MS1 predicts that monoclinic Pd5S5O3 (space group Cm, No. 8) (at the lattice parameters of Ni5S5O3) has a density of states within about 0.4 eV of the Fermi level of 0.350 states/eV per atom. TM gives hexagonal YZnSn (space group P63/mmc, No. 194) a density of states within about 0.4 eV of the Fermi level of 0.209 states/eV per atom. DFT-r2SCAN predicts that tetragonal ScMn2Al5 (space group I4/mmm, No. 139) (biaxial ε∥ = -0.8%, (001) plane) has a density of states within about 0.4 eV of the Fermi level of 0.387 states/eV per atom, a largest spin moment on one atom of 3.035 μB, an energy relative to the unstrained cell of 1.104 meV/atom and a mean in-plane stress, positive in tension of -1.584 GPa. MVS gives Nb2NiAl3 (space group P63/mmc) (+1.2% biaxial strain in the (10-10) plane) a density of states within about 0.4 eV of the Fermi level of 0.489 states/eV per atom. DFT-PBEsol gives Ni6Al5Si (space group Cmmm) a density of states within about 0.4 eV of the Fermi level of 0.389 states/eV per atom. r2SCAN+rVV10 predicts that NbW2MoS8 (space group P3m1) (+2.4% uniaxial strain along [1-100], other dimensions held) has a density of states within about 0.4 eV of the Fermi level of 0.196 states/eV per atom, an energy relative to the unstrained cell of 7.159 meV/atom and a uniaxial stress, positive in tension of 5.136 GPa. DFT-PBEsol gives monoclinic Cu2CdSnS3Se (space group Cm, No. 8) (Cm ordering, 50% unlike pairs) a density of states within about 0.4 eV of the Fermi level of 0.296 states/eV per atom and an energy relative to the Cm order with 67% unlike pairs of 69.67 meV/atom. optB88-vdW gives Sr3Pd3Ga2Sn (space group Amm2) a density of states within about 0.4 eV of the Fermi level of 0.489 states/eV per atom.